At the DFT (r2SCAN) level, an O atom (bonded to 2 In and 1 Ga; 2.77 Å from the defect) at an O vacancy holding one H (charge +1; as H on metal; the missing O was bonded to 3 In; nearest metals In at 2.0 Å, In at 2.1 Å, In at 2.3 Å, Zn at 3.1 Å and In at 3.1 Å) in am-InGaZnO₄ (remark: such values missed their lab check; a learned potential made the glass) shows a C_Q (e²qQ/h) of ¹⁷O of 4.95 MHz and an EFG asymmetry parameter η of 0.12.